r2SCAN+rVV10 run on titanium adatom on silver (100) finished: adatom–Ag bond length (shortest) at the lowest-barrier diffusion transition state = 2.65 Å, hTS of the easiest hop (zero at the clean surface's outermost atom) = 2.04 Å, Bader charge at the saddle point of the lowest-barrier hop = 0.75 e, magnitude of the adatom's Hirshfeld spin moment at the transition state of the lowest-barrier hop = 2.56 Bohr magnetons
r2SCAN on r2SCAN+rVV10 geometries run on bare Co(0001), surface Co atom (bonded to 9 Co, and to O of the adsorbate; 0.1 Å below the adsorbate-free surface's top heavy atom; one of 2 alike) beside intact adsorbed MoOCl4, coverage 1.19 per nm² (remark: at best metastable, as a reacted form is lower) finished: Bader charge on Co in the ground state = 0.16 e, Co Bader charge (core-hole state, incl. hole charge) = 0.04 e, site-resolved Co spin moment in the electronic ground state = 1.77 Bohr magnetons, Co local magnetic moment (spin part, with core hole) = 0.47 Bohr magnetons
HSE06 run on diamond cubic Si [Fd-3m, #227], interstitial N atom complexed with Sn on a lattice site, total magnetic moment 0 μB for q = +1 and 1 μB for q = 0 finished: offset ΔQ of the potential energy curve minima for charge states +1 and 0 = 1.55 amu^½ Å, peak atomic displacement for the +1/0 charge-state pair = 0.08 Å
r2SCAN on r2SCAN+rVV10 geometries run on anatase TiO2(101) fluorinated to 5.2 terminal and 5.2 bridging F per nm², surface F atom (bonded to Ti, and to Mo of the adsorbate; level with the adsorbate-free surface's top heavy atom) beside reacted MoO2Cl2 (turned into Cl2FMoO2 (with F from the slab, on F and Ti)), coverage 0.86 × 10¹⁴ cm⁻² (remark: other products may be lower) finished: Bader charge on F in the ground state = -0.68 e, F Bader charge (core-hole state, incl. hole charge) = 0.00 e
r2SCAN run on GaAl3P4 [P-43m, #215], Ba on the Ga site, chemically ordered alloy finished: Bader charge on Ba for defect charge state q = 0 = 1.31 e, Bader charge on Ba for defect charge state q = -1 = 1.30 e
harmonic transition-state theory on r2SCAN+rVV10//rev-vdW-DF2 run on the reaction Ru(EtCp)(dmpd)* → Ru(dmpd)* + (EtCp)* on Ru(0001) precovered with 1.3 dmpd per nm², 1.59 nm² cell, dmpd: 2,4-dimethylpentadienyl (remark: the same calculation in rev-vdW-DF2 missed its lab check on clean surfaces' barriers; the path may rise further; a lower path may have been missed; only an estimate, as no saddle converged; may be too fast, as any rise to the separated fragments isn't counted) finished: log10(kf/s⁻¹) at 200 °C = -8.2, log10(kf/s⁻¹) at 300 °C = -4.4, log10(kf/s⁻¹) at 400 °C = -1.8, log10(reaction probability per collision from the gas) at 300 °C, site blocking by the layer ignored = -9.0
HSE06 on r2SCAN+rVV10 geometries run on polar Pca2₁ phase of HfO2 with 6.25 cat.% Sr and compensating vacancies on 3.12% of O sites, uniform switching with polar-spacer interchange, (111) film, ε_biax = 0%, one quasirandom Hf30Sr2O62 cell (remark: not checked against measurements) finished: ferroelectric switching barrier = 63.3 meV per formula unit
B3LYP-D4/C-PCM run on third intermediate in the aqueous cleavage of the Si-O bond of SiF3-OAl(OH)3⁻ (a cluster model of a silicate of Al) by HF, 3 further explicit waters, etchant at 1 mol/L, associative path; at this point: adduct finished: Si–O(leaving group) distance = 1.857 Å